- In$_3$Al$_2$P$_2$Sb$_3$ (R3m), +1.2% uniaxial strain along [1-100]: GGA-PBEsol ΔE vs. the undeformed cell 0.701 meV per atom, uniaxial stress σ (positive in tension) 0.771 GPa
- Nb$_3$Co$_2$Cu (P4/mmm): r2SCAN meta-GGA electronic DOS in a window of about ±0.2 eV centered on the Fermi energy 0.936 states/eV per atom
- Ta$_3$V$_4$ (I4/mmm): r2SCAN meta-GGA heat of formation 0.03 eV per atom
- Rh$_8$Cu (I4/mmm), +4.5% shear strain between [001] and [100]: r2SCAN meta-GGA electronic DOS in a window of about ±0.2 eV centered on the Fermi energy 1.638 states/eV per atom, ΔE vs. the undeformed cell 13.35 meV per atom, shear stress component 6.957 GPa
- Na2AgAuSe2 (P-6m2): MS0 electronic DOS in a window of about ±0.2 eV centered on the Fermi energy 0.037 states/eV per atom
- K3WO4F (P-43m): MS2 (remark: doubtful: it includes the strain energy of another functional's geometry) heat of formation -2.26 eV per atom
- HfNi2As2 (I4/mmm): PET-OMat-S (machine-learned potential) (remark: without LO-TO splitting) highest-frequency Γ mode without LO–TO splitting 287 cm^-1
- TiSiC2 (R3m): SevenNet-0 (machine-learned potential) atomic volume 11.7 Å^3/atom
- MgAgAs-type ScAuSn: revTPSS (remark: doubtful: it includes the strain energy of another functional's geometry) relative energy E$_{rel}$ (reference: P$\bar{6}$2m structure) -99.31 meV per atom
- Ag6Ge2O7 (P21), +2% uniaxial strain along [001], other dimensions held: GGA-PBEsol ΔE vs. the undeformed cell 1.429 meV per atom, uniaxial stress σ (positive in tension) 1.552 GPa
- TiAlCu3 (R-3m), R-3m order with 57% unlike pairs: SevenNet-0 (machine-learned potential) heat of formation -0.22 eV per atom
- ZnGaSnSb$_3$ (Imm2): PET-OMAD-S (machine-learned potential) atomic volume 30.2 Å^3/atom
- MgTl$_2$Se$_4$ (P$\bar{4}$2m): HSE06 hybrid DFT theoretical bandgap energy 1.09 eV
- L12 AlCo$_3$, spins 120° order: vdW-DF2 net magnetization 0.00 μ_B/atom
- Cu$_5$Cd$_2$Al (I4/mmm): MACE-MPA-0 (machine-learned potential) Hill-averaged shear modulus G$_H$ 37.17 GPa, Hill Young's modulus E$_H$ 99.84 GPa, c$_{11}$ 178.7 GPa, c$_{12}$ 35.94 GPa, c$_{13}$ 99.30 GPa, c$_{33}$ 130.9 GPa
- KTlCdHfS$_4$ (I222): TPSSh theoretical bandgap energy 3.50 eV